{"compound": "Tl₄YAc₃Te₈", "space_group": "No. 166", "method": "r2SCAN+rVV10", "E_form [eV atom⁻¹]": -1.29}
{"compound": "C32H34N4O10", "space_group": "P-1", "method": "r2SCAN+rVV10", "E_form [eV atom⁻¹]": -0.30}
{"compound": "CsNp(SO4)2", "space_group": "P21/c", "method": "r²SCAN", "E_form [eV atom⁻¹]": -2.21}
{"compound": "MgAu₅Al", "space_group": "No. 123", "method": "r²SCAN", "E_form [eV atom⁻¹]": -0.37}
{"compound": "TaNbFe", "space_group": "I4mm", "method": "r²SCAN", "E_form [eV atom⁻¹]": 0.01}
{"compound": "Ba₂AgSn₇", "space_group": "No. 115", "method": "r²SCAN", "E_form [eV atom⁻¹]": -0.33}
{"compound": "ScPt6In", "space_group": "P4/mmm", "method": "r²SCAN", "E_form [eV atom⁻¹]": -0.79}
{"compound": "Cs₈Au₄Br₃Cl", "space_group": "No. 166", "method": "r2SCAN+rVV10", "E_form [eV atom⁻¹]": -1.15}
{"compound": "Li₂PbIrO₆", "space_group": "No. 146", "method": "r²SCAN", "E_form [eV atom⁻¹]": -1.23}
{"compound": "Y₂PtCu", "space_group": "No. 11", "method": "r²SCAN", "E_form [eV atom⁻¹]": -0.84}
{"compound": "K₂Pd₃PaS₆", "space_group": "No. 69", "method": "r²SCAN", "E_form [eV atom⁻¹]": -1.17}
{"compound": "V3W", "space_group": "Immm", "method": "r²SCAN", "E_form [eV atom⁻¹]": -0.04}
{"compound": "PtRu₂(NH₃)₁₀Cl₁₀", "space_group": "No. 12", "method": "r2SCAN+rVV10", "E_form [eV atom⁻¹]": -0.61}
{"compound": "RbHg₅Cl₁₁", "space_group": "No. 12", "method": "r2SCAN+rVV10", "E_form [eV atom⁻¹]": -1.04}
{"compound": "CaPt₆CuB₂", "space_group": "No. 191", "method": "r²SCAN", "E_form [eV atom⁻¹]": -0.53}
{"compound": "NaRuCl₅", "space_group": "No. 15", "method": "r2SCAN+rVV10", "E_form [eV atom⁻¹]": -1.14}